{"compound": "Al", "system": "thin film exposing the (111) face, about 12 Å thick, with Cu for the outermost Al", "method": "LDA", "work function φ [eV]": 5.0}
{"compound": "GaAu", "system": "thin film exposing the (001) face, about 13 Å thick, with Sn for the outermost Ga", "method": "RPBE", "remark": "doubtful", "work function φ [eV]": 4.1}
{"compound": "(010)-oriented C54 TiSi2 surface", "space_group": "Fddd, orthorhombic", "system": "4.1 Å film", "method": "PBEsol", "work function φ [eV]": 4.5, "experimental value": "TiSi2 (Fddd): work function = 3.95 eV"}
{"compound": "Cu2Sb", "space_group": "P4/nmm", "system": "(001) surface, 12.3 Å film", "method": "PBE", "work function φ [eV]": 4.5}
{"compound": "(11-20)-oriented PdTeSe surface", "space_group": "P3m1, trigonal", "system": "9.8 Å film", "method": "LDA", "work function φ [eV]": 4.9}
{"compound": "(10-10)-oriented PtSeTe surface", "space_group": "P-3m1, trigonal", "system": "17.0 Å film", "method": "r2SCAN", "work function φ [eV]": 5.3}
{"compound": "VS2", "space_group": "P63/mmc, hexagonal", "system": "ultrathin sheet, 4 layers", "method": "PBE+D3(BJ)", "work function φ [eV]": 6.0}
{"compound": "(100)-oriented RbCs surface", "space_group": "P4/mmm, tetragonal", "system": "13.9 Å film", "method": "PBE", "work function φ [eV]": 2.1}
{"compound": "TiGa3", "space_group": "Pm-3m", "system": "(111) surface, 6.8 Å film", "method": "WC", "work function φ [eV]": 4.5}
{"compound": "(10-10)-oriented NiAs-type VP surface", "system": "8.0 Å film", "method": "PBEsol", "work function φ [eV]": 4.8}
{"compound": "(110)-oriented Al7Co surface", "space_group": "P2/m, monoclinic", "system": "12.1 Å film", "method": "r2SCAN", "work function φ [eV]": 4.1}
{"compound": "(11-20)-oriented WC-type VN surface", "system": "5.4 Å film", "method": "PBEsol", "work function φ [eV]": 4.1, "experimental value": "VN (Fm-3m): work function = 3.56 eV"}
{"compound": "(11-20)-oriented Ni2Y2SiTe surface", "space_group": "R3m, rhombohedral", "system": "4.3 Å film", "method": "PBE", "work function φ [eV]": 3.0}
{"compound": "Cu", "system": "thin film exposing the (001) face, about 11 Å thick, with Pd for the outermost Cu", "method": "PBE", "work function φ [eV]": 5.1}
{"compound": "orthorhombic PtSi", "space_group": "Pnma", "system": "(001) surface, 11.8 Å film", "method": "PBEsol", "work function φ [eV]": 4.8, "experimental value": "PtSi (Pnma): work function = 5.4 eV (300 K)"}
{"compound": "SnBi", "space_group": "I-4m2", "system": "(100) surface, 12.4 Å film", "method": "PBE", "work function φ [eV]": 4.0}